First-principles data

We ran r2SCAN+rVV10 on the Pt(111)/w-AlN(0001)/Pt(111) capacitor in short circuit (8 cation planes thick, fcc Pt strained to fit the film, abrupt single-domain model, with 1/3 H added for each outermost cation at its top interface, polarized toward the top interface) (remark: not checked against measurements; an electrode reconstructed; an electrode reconstructed in the reference capacitor; includes any change in the interface's reconstruction) and found that its energy of H addition to the stoichiometric interface, relative to H2 at 0 K, uncorrected is 0.22 eV per H added. When a shorted capacitor of polar (Pca21) ZrO2 (111) between Ru(0001) electrodes (6 cation planes thick, hcp Ru strained to fit the film, abrupt single-domain model, polarization counted from cubic fluorite, with 1/2 H added for each outermost cation at its top interface, polarized away from the top interface) is calculated with PBEsol on r2SCAN+rVV10 geometries (remark: not checked against measurements; includes any change in the interface's reconstruction), the energy of H addition to the stoichiometric interface, relative to H2 at 0 K, uncorrected is -0.34 eV per H added.